DFT-r2SCAN run on SrLa4Ag5 [P4/mmm] finished: plasma energy ħω_p = 4.14 eV, RMS Fermi velocity = 5.16 ×10⁵ m/s, electrical resistivity times electron MFP = 15.2 ×10⁻¹⁶ Ω m², min. plasma freq. = 3.24 eV, largest principal value of ω_p = 4.52 eV, resistivity–mean free path product along the best axis = 12.9 ×10⁻¹⁶ Ω m²
r2SCAN+U run on triclinic Ag2 Cl6 Na1 Ni1 [No. 1] finished: absolute value of eQV_zz/h at the nickel nucleus = 6.44 MHz, highest pure quadrupole resonance frequency of nickel = 3.22 MHz